Calculated properties

Crystal	Space group	Case	Theory	Remark	Surface energy per unit area [J m-2]
V3Mn(110) surface	Fm-3m, No. 225	film thickness 8.2 Å	DFT-LDA	doubtful: it includes the strain energy of another functional's geometry	3.13
La3Au2As4	C2/m	(110) surface, 7.9 Å film	r²SCAN+rVV10	doubtful: it includes the strain energy of another functional's geometry	0.99
CsO3Cl	R3m	(11-20) surface, 6.3 Å film	DFT-LDA	doubtful: it includes the strain energy of another functional's geometry	0.22
HfTiN2(10-10) surface	P-3m1, No. 164	film thickness 6.2 Å	r²SCAN	-	2.72
Ga2AlSb3(100) surface	Cmc21, No. 36	film thickness 19.4 Å	r²SCAN+D3(BJ)-ATM	doubtful: it includes the strain energy of another functional's geometry	0.59
TiTa4Nb5(110) surface	P4/mmm, No. 123	film thickness 9.3 Å	GGA-PBEsol	-	2.34
Ti2Pt3Zn(100) surface	C2/m, No. 12	film thickness 8.2 Å	MACE-MPA-0 (machine-learned potential)	-	1.65
Pt2AuTe3(0001) surface	P-3m1, No. 164	film thickness 15.3 Å	HSE	doubtful: it includes the strain energy of another functional's geometry	0.17
Sc3Zr(110) surface	P4/mmm, No. 123	film thickness 9.0 Å	HSEsol	doubtful: it includes the strain energy of another functional's geometry	1.28
IrRh2Pt	R-3m	(11-20) surface, 6.8 Å film	r²SCAN+SOC	doubtful: it includes the strain energy of another functional's geometry	2.57
RhPtGe2(100) surface	Pmn21, No. 31	film thickness 9.1 Å	r²SCAN	-	1.64
LaYGe3(001) surface	Cmcm, No. 63	film thickness 6.0 Å	HSE	doubtful: it includes the strain energy of another functional's geometry	0.96
MnFeS3	P21/m	(010) surface, 8.1 Å film	GGA-PBEsol	doubtful	0.69
Th2Ge	I4/mcm	(101) surface, 11.6 Å film	r²SCAN+rVV10	-	1.57
Cd2SnS2Se(11-20) surface	P3m1, No. 156	film thickness 4.0 Å	SOGGA	doubtful: it includes the strain energy of another functional's geometry	0.26
Ca2Au2PSb(11-20) surface	P3m1, No. 156	film thickness 6.7 Å	r²SCAN	doubtful: it includes the strain energy of another functional's geometry	0.53